Simulation summary

tetragonal Sr₂ZnSnN₂ in P4mm by DFT (r2SCAN) => net moment 0.00 μB per atom
orthorhombic Ti₂AgC in Pmmn by DFT (r2SCAN) => energy of formation -0.55 eV per atom